With r2SCAN+rVV10, we obtain for an uncharged 180° domain wall in an NbOI2-type monolayer of NbOBr2 (at +2% strain along the metal-oxygen chain axis with the other axis held, started between two pairs of chains, two walls per 4 cells) (remark: not checked against measurements; the wall may be at a saddle, and functionals differ widely) a wall energy (negative if stripes are preferred) of 0.43 meV/Å, a wall width (from the steepest gradient between rows) of 4.0 Å and a peak polar displacement between the walls as a share of the uniform layer's of 1.
Calculations on an uncharged 180° domain wall in a CuInP2S6-type monolayer of CuInP2S6 (at -2% biaxial strain, started between two rows of mobile ions, two walls per 2 cells) with DFT (PBEsol) (remark: not checked against measurements; the wall may be at a saddle, and functionals differ widely) yield a wall energy (negative if stripes are preferred) of -0.89 meV/Å and a peak polar displacement between the walls as a share of the uniform layer's of 1.